Sr2Li4AsPH2 (Amm2, orthorhombic) by WC => K_0 41 GPa
AlRu3Ta2 (P4/mmm, tetragonal) by PBEsol => K_0 255 GPa
Bi4YLa3 (Cmmm, orthorhombic) by PET-OMat-S (machine-learned potential) => K_0 47 GPa
Na2HfI6 (R-3) by PET-OMat-S+D3(BJ) (machine-learned potential) => K_0 13 GPa
PtAl4Ga (P4/mmm) by HSE06 => K_0 104 GPa
Mo2S2TeSe (Imm2, orthorhombic) by PET-MAD-S 1.6 (machine-learned potential) => K_0 58 GPa
KSrBi (P63/mmc) by MACE-MPA-0 (machine-learned potential) => K_0 21 GPa
ZnMgSr2 (R3m, rhombohedral) by SevenNet-0 (machine-learned potential) => K_0 24 GPa
Mg2Ga2S2Se3 (P-3m1) by PET-OMat-S+D3(BJ) (machine-learned potential) => K_0 39 GPa
NiPdCo4 (Amm2, orthorhombic) by EAM (force field) => K_0 175 GPa
Sn2BaGe (I-42m, tetragonal) by MACE-MPA-0 (machine-learned potential) => K_0 35 GPa
Al2In3As4Sb (Imm2, orthorhombic) by PBEsol => K_0 58 GPa